DFT results

Crystal  Symmetry  System  Theory  Result
yttrium indium aluminum nitride (YInAlN3)  Imm2  -  GGA-PBEsol  average electron effective mass 0.17 mₑ
alpha-NiS  P6_3/mmc  -  LDA  mean density of states in a window of roughly ±0.2 eV centred on EF 0.599 states/eV per atom; ⟨vF⟩ 3.661 10⁵ m/s
barium titanium tin oxide (Ba2TiSnO6)  P4/mmm  under 12 GPa  PBE0  theoretical minimum vertical band gap 4.353 eV
Na2AlInSi4O12  C2  +2.4% biaxial strain in the (001) plane, other dimensions held  mBJ  average electron effective mass 0.55 mₑ